crystal	symmetry	case	functional	remark	surface energy per unit area [J/m2]
(010)-oriented orthorhombic TaSbO4 surface	Pnna	-	r2SCAN	-	0.47
(111)-oriented sulvanite-type Cu3NbTe4 surface	-	-	r2SCAN	may be polar	0.57
(015)-oriented orthorhombic Ba3In4Bi4 surface	Immm	-	r2SCAN+rVV10	-	0.51
(010)-oriented monoclinic Ca2Cu2Si surface	C2/c	-	r2SCAN	-	0.91
(11-20)-oriented hexagonal CaYCuAs2 surface	P6_3mc	-	r2SCAN	-	1.01
Ge11SiN16	Pm	(100) surface	r2SCAN	may be polar	2.04
(312)-oriented tetragonal ZnSiBi2 surface	I-42d	-	r2SCAN	-	0.48
SrV2O6	Pnma	(100) surface	r2SCAN	-	0.60
(201)-oriented cubic Rb3SbS3 surface	P2_13	-	r2SCAN	perhaps lowered by a distortion	0.25
(10-10)-oriented hexagonal Rh3Cu2Sb surface	P-62m	-	r2SCAN+rVV10	-	2.15
(1-11)-oriented triclinic MnSnF4 surface	P-1	-	r2SCAN+U	-	0.30
Zr2Ag	I4/mmm	(001) surface	r2SCAN	-	1.37
(001)-oriented tetragonal AgHg2InSe4 surface	I-42m	-	r2SCAN+rVV10	-	0.24
(110)-oriented triclinic TlPbCuAs2S5 surface	P-1	-	r2SCAN	perhaps lowered by a distortion	0.21
(011)-oriented orthorhombic Sc3InO2 surface	Pmmn	-	r2SCAN+rVV10	-	1.37
(01-13)-oriented trigonal Ti3Ni4Ga2 surface	P-3m1	spin-paired calculation	r2SCAN	-	2.03
(110)-oriented orthorhombic Ba3Au4Sb4 surface	Immm	-	r2SCAN+rVV10	-	0.56
MgPd2Sb	Fm-3m	(111) surface	r2SCAN+rVV10	-	1.22
tetragonal yttrium oxytelluride (Y2O2Te)	I4/mmm	(103) surface	r2SCAN	-	0.80
(112)-oriented tetragonal TiPt7 surface	I4/mmm	-	r2SCAN	-	2.04
(131)-oriented monoclinic Th3OsTe2 surface	C2/m	-	r2SCAN+rVV10	-	0.98
(0001)-oriented hexagonal Zr5Bi surface	P-62m	-	r2SCAN	-	1.36
(321)-oriented tetragonal Ti4Ni4Ge7 surface	I4/mmm	spin-paired calculation	r2SCAN	-	1.58
(111)-oriented Heusler Cu2HfAl surface	Fm-3m	-	r2SCAN	-	2.03
(11-20)-oriented hexagonal Zr3AsTe3 surface	P6_3/m	-	r2SCAN	-	0.78
RbCuSe4	P212121	(013) surface	r2SCAN+rVV10	-	0.34
(22-1)-oriented monoclinic HgXe7I8F56 surface	C2/m	-	r2SCAN+rVV10	-	0.21
(015)-oriented orthorhombic Fe10OF19 surface	Amm2	-	r2SCAN+U	-	0.73
(11-22)-oriented hexagonal Ta5Si3N surface	P6_3/mcm	-	r2SCAN	-	2.15
(100)-oriented gamma-germanium nitride surface	Fd-3m	-	r2SCAN	-	1.92
PbNi6Mn2Te3O18	P63/m	(10-10) surface	r2SCAN+U	-	1.14
rock-salt ZnO	Fm-3m	(331) surface	r2SCAN	-	1.38